DFT results

Calculations on FePd₃Au(001) surface (C2/c, no. 15) (6.7 Å film) with r²SCAN yield a vacuum work function of 4.99 eV.